Calculated properties

Bi2Sb6SeSTe10 (#6) | revPBE+D3(BJ) | excess enthalpy over a mechanical mixture of Cm BiSb3SeTe5 and Cm BiSb3STe5 1.379 meV/atom